DFT results

r²SCAN molecular dynamics predicts that one impact of a neutral 25 eV Ar atom on Si(100)-(2×1), with one Cl on each dimer atom, after 6.8 exchanges per nm² of Cl for F (incident along the normal, aimed at a point 0.1 Å from the highest Si atom, on a line that passes 0.59 Å from F 1.5 Å above the top and 0.10 Å from Si at the top, slab at 0 K, depths below the host's highest atom, negative above it) (remark: one trajectory, not a mean) has a PE gain (t = 374.2 fs) of 9.94 eV.
transition-state theory on rev-vdW-DF2//r²SCAN+rVV10 predicts that the reaction N-AlEt2* + N2H4 → N-AlEt(NHNH2)* + C2H6 (co-reactant's ligand exchange; following N-H* + AlEt3 → N-AlEt2* + C2H6; the grafted Al is bonded to one N and two NH2 of the surface) on β-phase Si₃N₄(0001) at coverages of 6.0 NH₂ nm⁻² and 6.0 NH nm⁻² (in-plane supercell area of 1.50 nm²) (remark: r2SCAN+rVV10 missed its lab check on barriers; a higher saddle may lie on the way) has a log_10 k(100 °C) for barrier crossing by the adsorbed reactant (k in s⁻¹) of -6.0, a log_10 k(200 °C) for barrier crossing by the adsorbed reactant (k in s⁻¹) of -2.0, a log_10 k(300 °C) for barrier crossing by the adsorbed reactant (k in s⁻¹) of 0.6 and a log_10 k(400 °C) for barrier crossing by the adsorbed reactant (k in s⁻¹) of 2.4.
DD-PBE0 on HSE06 geometries gives C on O's site next to La on Zr's site in HfZrO4 (space group Pc) (polar orthorhombic phase, Hf and Zr in alternate (001) planes, charge 0, spin 1/2, on the O site with 1 Hf and 2 Zr at a mean 2.11 Å, about C1 symmetry) a spin population summed over all C atoms of 0.68 electrons, a spin population summed over all Hf atoms of 0.01 electrons, a spin population summed over all La atoms of 0.02 electrons, a spin population summed over all O atoms of 0.25 electrons and a spin population summed over all Zr atoms of 0.04 electrons.
DFT-r2SCAN gives near-interfacial O_i defect in an a-ZrO₂/a-Al₂O₃ stack (a-ZrO₂ side, 2.7 Å from interface 1, nearest neighbors 1 Al and 1 O (q = +2), 3 Al (q = -2)) (remark: one site in one model; a metastable level in HSE06; the glass itself may hold the carrier; includes a wider rearrangement of the stack; not converged with the cell's size; its depth differs with its charge; the same calculation in HSE06 missed its lab check) a thermodynamic charge-state transition energy (-1/-2) measured from the valence band top of amorphous ZrO₂ of 0.72 eV.
PBEsol ΔSCF on HSE06 geometries predicts that an Al atom (bonded to 3 O at 1.76 to 1.86 Å and 1 Al at 2.77 Å; 1.5 Å from the defect's centre; 2.0 Å into the amorphous Al2O3 from the interface) at an O vacancy (charge 0; 2.1 Å into the amorphous Al2O3 from the interface) in a stack of amorphous Al₂O₃/amorphous In₃GaZn₂O₈ heterostructure (remark: atoms' shifts narrowly missed their lab check; one small model of the interface; the frozen core made Al's shifts 12% off in test molecules) has a ΔE_B(Al 2p) relative to the same atom in the defect-free system of -0.21 eV, an initial-state Al 2p binding energy shift relative to the same atom in the defect-free structure of 0.50 eV and a final-state component of the Al 2p CLS vs. the same atom in the defect-free cell of -0.71 eV.
HSE06-D3(BJ)//r²SCAN+rVV10 with a ωB97M-V cluster correction gives the reaction O-Al(NMe2)2* + H2O → O-Al(NMe2)(OH)* + HNMe2 (co-reactant's ligand exchange; following O-H* + Al(NMe2)3 → O-Al(NMe2)2* + HNMe2; the grafted Al is bonded to one O and one OH of the surface) on α-cristobalite SiO₂(101) at a hydroxyl coverage of 4.9 nm⁻² (one OH per silanol Si) (in-plane supercell area of 1.63 nm²) (remark: not checked against measurements; other bonds change too) a reaction energy from separated reactants to separated products of -2.27 eV.
DD-PBE0 on HSE06 geometries predicts that La on Hf's site next to W on Hf's site in monoclinic HfO2 (space group P21/c) (charge 0, spin 1/2, about C1 symmetry) has a spin population summed over all Hf atoms of 0.03 electrons, a spin population summed over all La atoms of 0.00 electrons, a spin population summed over all O atoms of 0.23 electrons and a spin population summed over all W atoms of 0.74 electrons.
LAK on r²SCAN geometries predicts that an O atom (bonded to 3 In and 1 Zn; 2.78 Å from the defect) at an O vacancy (charge 0; the missing O was bonded to 1 In and 2 Ga; nearest metals In at 1.4 Å, Ga at 1.8 Å, Ga at 2.3 Å, In at 3.5 Å and In at 3.5 Å) in amorphous In-Ga-Zn oxide (In:Ga:Zn = 3:1:1) (remark: such values missed their lab check; a learned potential made the glass; it may ionize in a larger cell) has a NQCC C_Q for ¹⁷O of 3.20 MHz.
HSE06 on r²SCAN geometries predicts that an O atom (bonded to 4 Zn; 3.47 Å from the defect) at an O vacancy holding one H (charge -1; as H on metal; the missing O was bonded to 1 Ga and 3 Zn; nearest metals Zn at 1.7 Å, Ga at 2.1 Å, Zn at 2.5 Å, Zn at 2.8 Å and In at 2.8 Å) in amorphous mixed oxide of indium, gallium and zinc in the atomic proportions 2:1:2 (remark: such values missed their lab check; a learned potential made the glass; it may ionize in a larger cell; metals trap two of the electrons, and in HSE06 such forms are almost never as stable as charge +1) has a NQCC C_Q for ¹⁷O of 2.30 MHz.
DFT-PBEsol predicts that Cd at a substitutional site in cobalt (space group Fm3̄m, no. 225) (remark: the same calculation in RPBE missed its lab check) has a triply degenerate eigenvalue of the elastic dipole tensor (> 0 for dilatation of the crystal) of 11.6 eV.
PBEsol at r²SCAN's lattice gives P on Si's site next to a vacancy of Si in 3C-SiC (space group F-43m) (3C polytype, charge -1, Cs symmetry, local vibrational mode: the 3rd highest of 3, mostly of atoms other than the defect's P, in a phonon gap) (remark: its lab check passed, but had no case like this) a harmonic wavenumber of 718 cm⁻¹.
DFT-r2SCAN predicts that F diffusion in bulk fcc Rh (remark: this method missed its lab check) has a sum of migration energy and any defect formation energy of 2.46 eV.